Computed values

Compound & Symmetry & Method & Result \\
\hline
Cu13P2 & P-1 & r2SCAN & nearest neighbours (Cu–P) 2.24 Å; nearest neighbours (Cu–Cu) 2.41 Å \\
monoclinic BiVO4 & C2/c & r2SCAN & nearest neighbours (V–O) 1.65 Å; nearest neighbours (Bi–O) 2.21 Å \\
trigonal CaAgMnCl6 & P-31c & r²SCAN+U & nearest neighbours (Mn–Cl) 2.46 Å; nearest neighbours (Ag–Cl) 2.68 Å; nearest neighbours (Ca–Cl) 2.73 Å \\
triclinic Pb2CrF6 & P-1 & r²SCAN+U & nearest neighbours (Cr–F) 1.98 Å; nearest neighbours (Pb–F) 2.40 Å \\
Ba4UN4 & C2/m & r²SCAN+rVV10 & nearest neighbours (U–N) 2.02 Å; nearest neighbours (Ba–N) 2.61 Å \\
rhombohedral Cs2CaNb6Cl18 & R-3 & r²SCAN+rVV10 & nearest neighbours (Nb–Cl) 2.45 Å; nearest neighbours (Ca–Cl) 2.75 Å; nearest neighbours (Cs–Cl) 3.51 Å \\
AcP2O6Cl & C2/c & r2SCAN & nearest neighbours (P–O) 1.48 Å; nearest neighbours (Ac–O) 2.51 Å; nearest neighbours (Ac–Cl) 2.87 Å \\
orthorhombic La3Cr2CmV2O12 & Pmm2 & r²SCAN+U & nearest neighbours (Cr–O) 1.96 Å; nearest neighbours (V–O) 1.96 Å; nearest neighbours (La–O) 2.47 Å; nearest neighbours (Cm–O) 2.48 Å \\
Ni2TiSi & P63/mmc & r2SCAN & nearest neighbours (Ni–Si) 2.32 Å; nearest neighbours (Ni–Ti) 2.55 Å \\
Zr3NiIr2Zn2Al & Amm2 & r2SCAN & nearest neighbours (Ni–Al) 2.41 Å; nearest neighbours (Ni–Zn) 2.48 Å; nearest neighbours (Ir–Al) 2.69 Å; nearest neighbours (Zr–Ir) 2.75 Å \\
triclinic LiMn2(PO4)2·2H2O & P1 & r²SCAN+U & nearest neighbours (H–O) 0.98 Å; nearest neighbours (P–O) 1.53 Å; nearest neighbours (Mn–O) 1.88 Å; nearest neighbours (Li–O) 1.95 Å \\
Sr2RhAg & P21/m & r2SCAN & nearest neighbours (Rh–Ag) 2.73 Å; nearest neighbours (Sr–Rh) 3.16 Å \\